Computed values

Ag5BrI4 (I4/mmm), +1% biaxial strain in the (110) plane; r²SCAN; mean electronic relative permittivity 6.149; long-wavelength refractive index (mean over directions) 2.480
CdAsP (I2_12_12_1); HSEsol; calculated band gap 1.07 eV
intermetallic Mo2RuNi (I4/mmm); revTPSS; formation energy -0.01 eV per atom
ordered Ga0.25Al0.75N (P-4m2), +2% biaxial strain in the (100) plane, other dimensions held; r²SCAN; mean distance to the nearest neighbour 1.919 Å; shortest distance from Ga to its first shell of neighbours 1.966 Å; longest distance from Ga to its first shell of neighbours 1.977 Å
Hf2ZrCN2 (P3m1), +3% uniaxial strain along [11-20]; r²SCAN; lattice constant a 3.259 Å; lattice constant c 7.889 Å; density 10.98 g/cm³; mean distance to the nearest neighbour 2.250 Å; shortest distance from Zr to its first shell of neighbours 2.301 Å; longest distance from Zr to its first shell of neighbours 2.399 Å
Sc2InSb (R-3m); r²SCAN; density 5.284 g/cm³; mean distance to the nearest neighbour 2.923 Å; lattice constant a 3.915 Å; lattice constant c 23.18 Å; mean distance from the In site to its 6 nearest neighbours 3.083 Å
bismuth arsenate (Pbcn); PBEsol; mean electron effective mass 0.69 electron masses
Sr4GeSe5 (I4); HSEsol (remark: doubtful); mean electron effective mass 0.40 electron masses